Calculated properties

We ran HSE on Ir incorporated on the Si sublattice (Ir$_\text{Si}$) in β-Si$_3$N$_4$ (charge 0, spin 1/2, about Cs symmetry, nucleus: Si with 4 N at 1.69 to 1.74 Å, 3.13 Å from the atom with the most spin, mean of 2 alike) (remark: the isotropic part lacks core polarization) and found that its isotropic ²⁹Si hyperfine parameter A$_{iso}$ is -26.4 MHz and its A$_{dip}$(²⁹Si) (A∥ = A$_{iso}$ + 2A_dip) is -1.91 MHz. We ran HSE06 on r2SCAN+rVV10 geometries on tetragonal P42/nmc Hf$_{0.5}$Zr$_{0.5}$O$_2$ with Sc substituting 12.5% of the cation sites and charge-compensating vacancies on 3.12% of the O sites (on a (001) polar-phase template at 0% epitaxial strain, in its own energetically favored orientation, one Hf$_{14}$Zr$_{14}$Sc$_4$O$_{62}$ quasirandom configuration) (remark: not checked against measurements) and found that its shift of the highest occupied level from its position in the polar Pca2_1 film, using anion alignment is -0.09 eV and its conduction band minimum relative to that of the polar Pca21 film (aligned at the anions) is 0.35 eV. We ran ωB97X-D3(BJ) on gaseous YCl3(thf)⁻ (doublet, anion of: trichloro(tetrahydrofuran)yttrium) and found that its most positive spin population of an individual chlorine atom from Hirshfeld analysis is 0.02 and its Hirshfeld spin population on the tetrahydrofuran ligand is 0.11. When the H-Cl pair (H$_\text{i}$–Cl$_\text{Se}$) in zinc-blende ZnSe [#216] (charge 0, atom: Zn with 1 H at 1.69 Å, 3 Se at 2.44 to 2.63 Å and 1 Cl at 2.94 Å, 1.7 Å from the defect) is calculated with PBEsol ΔSCF on r2SCAN geometries (remark: such values missed their lab check, which had only other elements), the Zn 2p core-level binding energy shift from the defect-free crystal is -0.09 eV.